Q: What does r2SCAN give for a neutral vacant Se site in ordered ZnSe0.5Te0.5 [R3m, #160] (vs. pure elements, 28 atoms/cell)?
A: The formation energy is 3.65 eV.

Task: estimate the PBE0@PBE result for the (11-20) surface of Ga3AlN4 [P3m1] (6.3 Å film).
Answer: calculated band gap 4.04 eV
When Al0.25Ga0.75N (alloy) is measured, the optical gap is 4.2 eV (film, nanostructure, 10 K, approximate absorption edge, waveguide layer in GaN quantum dot heterostructure, photoluminescence excitation).

Task: estimate the r2SCAN result for a neutral vacant S site in Li3PS2Se2 [P-42_1m, #113] (vs. pure elements, 32 atoms/cell) (remark: doubtful: it includes the strain energy of another functional's geometry).
Answer: formation energy 1.53 eV

Q: What does LDA give for the (100) surface of GaBP2 [P-4m2, #115] (15.8 Å thick)?
A: The ionization potential is 4.79 eV.

Q: What does PBEsol give for the (11-20) surface of ZrMoP2 [P-6m2, #187] (8.2 Å thick)?
A: The mean distance to the nearest neighbour is 2.437 Å, the distance between the film's outermost nuclei is 6.515 Å and the shortest distance between two atoms is 2.354 Å.

Task: estimate the r2SCAN result for the (010) surface of ordered W0.25Mo0.75 [Immm, #71] (6.7 Å thick).
Answer: work function 4.75 eV

Task: estimate the PBEsol result for a neutral Ge vacancy in beta-Ge3N4 [P63/m] (28-atom cell, N-rich).
Answer: formation energy 8.98 eV

Task: estimate the PBEsol result for ZrHf2TiN4 [Cm, #8].
Answer: density 10.42 g/cm³, mean distance to the nearest neighbour 2.197 Å, lattice constant a 10.41 Å, lattice constant b 3.144 Å, lattice constant c 5.460 Å and β of the conventional cell 100.0 °